DFT results

According to r2SCAN+rVV10, MnTi5Te10 in P-1 has a magnetic polarization J of 0.077 T and a spin polarization P at the Fermi energy of -61 %.
According to r2SCAN+U, NiCo2Ti3(PO4)6 in R3 has a magnetic polarization J of 0.11 T.